Within PBE, F substituting for O (next to 1 Ta) in YScTa2O8 (P2) (1 in 16) is found to have a net spin magnetisation per cell of 1 μ_B and a largest atomic spin magnetic moment of 0.449 μ_B.